DFT results

(10-10) wurtzite GaP surface (P6_3mc, No. 186) by r²SCAN => E_vac − E_VBM 5.42 eV; vs lab value: GaP (F-43m): ionisation energy = 6.05 eV
Ni2TaAl (Fm-3m), (110) surface by r²SCAN (remark: on (110), N next to Ta, H to Ni and Ta) => r2SCAN E_act for NH3_ads dissociation 0.85 eV, r2SCAN final-state (FS) energy of NH3 split into neighbouring adsorbates -2.14 eV, r2SCAN TS energy for NH3 dissociation relative to the gas-phase molecule and clean surface -0.622 eV
Be2GeSiN4 (I-4, No. 82) by r²SCAN+rVV10 => ρ_calc 4.15 g cm⁻³, energy relative to the most stable decomposition products 7 meV/atom, cohesive energy of the solid 5.60 eV atom⁻¹
La2Ti2O7 (P21), interstitial Mg by r²SCAN, against HSE06's band edges => depth of the defect's deepest level from the nearer band edge 0.37 eV
Ag2HgGeSe2S2 (C2, No. 5) by r²SCAN => electronic dielectric permittivity εel (r2SCAN meta-GGA) 8.83
Ba3Pb2O7 (I4/mmm) by r²SCAN => elastic shear modulus 56 GPa, Young modulus 143 GPa
Ca4Zn3Si (Pmm2, No. 25) by r²SCAN => average volume per atom 25.7 Å³/atom
BiInTe (Pnma), start: r²SCAN by G0W0 from r²SCAN => minimum over k of Ec(k) − Ev(k) in r2SCAN-based G0W0 1.04 eV, G₀W₀/r²SCAN gap difference Eg(direct) − Eg(fundamental) 0.00 eV